DFT results

We ran r2SCAN on HSE06 geometries on vanadium (V, which isn't a vacancy) on Ga's site in InGaZnO4 in P2/m (Ga and Zn ordered in rows, charge 0, spin 1, about Cs symmetry, nucleus: V with 5 O at 1.89 to 2.14 Å, part of the defect and with the most spin) (remark: transition-metal guests' couplings missed their lab check; the orbital term is left out, and may be large) and found that its isotropic part of the ⁵¹V A tensor is -90.6 MHz and its A_dip(⁵¹V) (A∥ = A_iso + 2A_dip) is 32.8 MHz.

We ran r²SCAN on the recoil ejection of N from the surface of TiN(100) after 2.8 per nm² N-to-3 Cl replacements on the bare surface (N knocked outward at 0° to the surface normal, starting 2.65 Å below the highest atom, 4 N-Ti bonds to the substrate, 0.71 nm² supercell at 0 K) and found that its mean N-Ti bond length between it and the substrate before the kick is 2.04 Å, its pre-recoil Bader charge QB of the N that receives the kick is -1.50 e and its average QTAIM charge of the Ti atoms directly bonded to it before the impulse is 1.77 e.